Computed values

Q: What does RPBE//rev-vdW-DF2 give for the splitting of surface-bound HI into hydrogen and iodine adatoms on the (111) face of iridium already carrying 2.9 PF3 per square nanometer (lateral cell area: 1.03 nm²) (remark: any barrier to entering the layer is left out; the saddle is mainly another motion than the bond's breaking)?
A: The saddle-point energy with respect to the gaseous reactant is 0.12 eV.

Task: estimate the RPBE//rev-vdW-DF2 result for the reaction Ni(EtCp)2* → Ni(EtCp)* + (EtCp)* on Ni/Si-terminated NiSi(111) precovered with 5.2 Cl per nm² (1.54 nm² cell) (remark: the layer rearranges into a higher form than its reference, and a lower one may exist; the search may have missed a lower arrangement of the layer; a lower path may have been missed; any barrier to entering the layer is left out; DFT didn't follow the whole path; the saddle is mainly another motion than the bond's breaking).
Answer: saddle-point energy with respect to the gaseous reactant 2.18 eV

Task: estimate the r2SCAN+rVV10//rev-vdW-DF2 result for the reaction Rh(acac)(cod)* → Rh(cyclo[CH2CH2CHCHCH2CHCHCH])(acac)* + H* on Rh(111) precovered with 7.6 O per nm² (1.57 nm² cell, acac: acetylacetonate, cod: 1,5-cyclooctadiene) (remark: the same calculation in rev-vdW-DF2 missed its lab check on clean surfaces' barriers; the layer has a lower arrangement that the search missed; the layer rearranges into a higher form than its reference, and a lower one may exist; the search may have missed a lower arrangement of the layer; the slab's lower magnetic state isn't used).
Answer: saddle-point energy with respect to the gaseous reactant -0.61 eV and change in transition-state energy from the clean surface, with both energies relative to the gas 2.05 eV

Q: What does RPBE//rev-vdW-DF2 give for Ta(CH3)3Cl2* → Ta(CH3)3Cl* + Cl* on H-precovered, Si-terminated TaSi2(10-12) (13.8 H/nm²) (lateral cell area: 1.53 nm²) (remark: the surface itself rearranges)?
A: The saddle-point energy with respect to the gaseous reactant is 1.63 eV.

Task: estimate the optB88-vdW//rev-vdW-DF2 result for decomposition of SiH3CH3* to CH3* + SiH3* on t-MoSi2(112) with Si termination and a precoverage of 8.1 Cl/nm² (lateral cell area: 1.24 nm²) (remark: the same calculation in rev-vdW-DF2 missed its lab check on clean surfaces' barriers; the layer has a lower arrangement that the search missed; the surface itself rearranges; the layer rearranges into a higher form than its reference, and a lower one may exist; may include a further rebuilding of the surface).
Answer: saddle-point energy with respect to the gaseous reactant 2.28 eV and change in transition-state energy from the clean surface, with both energies relative to the gas 1.31 eV

Task: estimate the RPBE//rev-vdW-DF2 result for SiH2I2* → SiH2I* + I* on CoSi(100) (Co/Si-terminated) with 2.6 nm⁻² of preadsorbed acetylacetonate (1.56 nm² cell, acac: acetylacetonate).
Answer: saddle-point energy with respect to the gaseous reactant 0.44 eV

Task: estimate the r2SCAN+rVV10//rev-vdW-DF2 result for the reaction AlCl3* → AlCl2* + Cl* on Al-terminated γ-TiAl(110) precovered with 8.8 Cl per nm² (lateral cell area: 1.37 nm²) (remark: the same calculation in rev-vdW-DF2 missed its lab check on clean surfaces' barriers; the layer has a lower arrangement that the search missed; the surface itself rearranges; the layer rearranges into a higher form than its reference, and a lower one may exist; the search may have missed a lower arrangement of the layer; may include a further rebuilding of the surface; the layer is metastable; only an estimate, as no saddle converged; the slab's lower magnetic state isn't used).
Answer: saddle-point energy with respect to the gaseous reactant 0.14 eV and change in transition-state energy from the clean surface, with both energies relative to the gas 1.99 eV

Q: What does rev-vdW-DF2 give for SiCl4* scission to SiCl3* + Cl* over Ni-terminated δ-phase Ni2Si (100) (lattice axes b < a < c) carrying 3.8 preadsorbed SiCl per nm² (lateral cell area: 1.05 nm²) (remark: this method missed its lab check on clean surfaces' barriers; any barrier to entering the layer is left out; the saddle is mainly another motion than the bond's breaking)?
A: The saddle-point energy with respect to the gaseous reactant is -0.49 eV.